Simulation summary

Crystal, Symmetry, System, Functional, Theoretical band gap [eV], experiment
trigonal AlPGeS, No. 156, -, r2SCAN+D3(BJ), 1.12, -
rhombohedral MnGe₃S₂Te₂, No. 166, -, hybrid DFT (HSE06), 0.53, -
triclinic C₂₂H₁₉NOSe, No. 1, at 2 GPa, HISS, 3.34, -
MgCu2SiSSe3, Cm, "+1.6% biaxial strain in the (001) plane, other dimensions held", DD-r2SCANH, 2.33, -
trigonal In₂Al₄As₅Sb, No. 156, -, M06-SX, 1.21, -
Hg2Ga2S3Se, R3m, -, HSE06+D3(BJ), 0.55, -
Hf2ZrCo, Cmc21, -0.8% uniaxial strain along [100], DFT (PBEsol), 0.00, -
rhombohedral Hg₄SSe₂Te, No. 160, +1.5% biaxial strain in the (10-10) plane, N12, 0.00, -
Cs2AlH4F, P4/mmm, -, hybrid DFT (HSE06), 2.79, -
orthorhombic Zr₂Ag₂In₃Sn, No. 69, -, hybrid DFT (HSE06), 0.00, -
rhombohedral cadmium cyanamide (CdCN₂), No. 166, -0.8% biaxial strain in the (0001) plane, DFT-LDA, 2.14, -
monoclinic Ag₅S₂Cl, No. 12, -, hybrid DFT (HSE06), 1.87, -
ferroelectric lithium niobate, -, -, GW (G₀W₀@PBEsol), 5.07, "optical gap = 3.8 eV (single crystal, approximate, absorption edge at 330 nm)"
monoclinic Zn₄Sn₃SiP₈, No. 5, -, GLLB-SC, 2.07, -
rhombohedral LaTlSe₂, No. 166, -, HSE06@PBE, 2.22, -
rhombohedral Mg₄Pt₂PdAg, No. 166, -, rev-vdW-DF2, 0.00, -
orthorhombic Co₈InGaAl₆, No. 69, -, DFT (r2SCAN), 0.00, -
NaAuS2, Cmcm, -, PBE0, 2.08, -
Ta5Mn4Co, P4/mmm, at 16 GPa, DFT-LDA, 0.00, -
hexagonal VNbCo₆, No. 187, on the lattice of VCrCo6, PBEsol+SOC, 0.00, -
rhombohedral InGa₃As₃Bi, No. 160, -, hybrid DFT (HSE06), 0.00, -
orthorhombic ordered PtGe₀.₅Sn₀.₅, No. 43, -, hybrid DFT (HSE06), 0.00, -
monoclinic LiSc₂OsO₆, No. 14, -, hybrid DFT (HSE06), 1.94, -
monoclinic MgCuInTe₃, No. 8, -, hybrid DFT (HSE06), 1.39, -